First-principles data

Cr₂ZrO₈ [Pmn2₁]; r²SCAN; mean Bader basin volume (Cr) 7.3 Å³; mean Bader basin volume (Zr) 10.3 Å³; mean Bader basin volume (O) 17.8 Å³
Ba8Bi5S [I-4]; r²SCAN+rVV10; mean Bader basin volume (Ba) 31.0 Å³; mean Bader basin volume (Bi) 56.4 Å³; mean Bader basin volume (S) 41.2 Å³